Computed values

With DFT-PBEsol, we obtain for the band of the bend of OH bonded to Si (mixed with the Si-O stretch of OH bonded to Si; motion of the slab's own bonds; the lower in wavenumber of 2 such; one mode per cell) at the reacting site before the step Zn-O-H* + Hf(NMe2)4 → Zn-O-Hf(NMe2)3* + HNMe2 (earlier: ZnMe2 binds at O-H and loses Me as CH4, then H2O replaces the grafted group's Me with OH, releasing CH4) on SiO2(101) (α-cristobalite, 4.9 single silanols/nm²) (A_cell = 1.6 nm²) (remark: such values missed their lab check in r2SCAN+rVV10) a harm. freq. of 981 1/cm.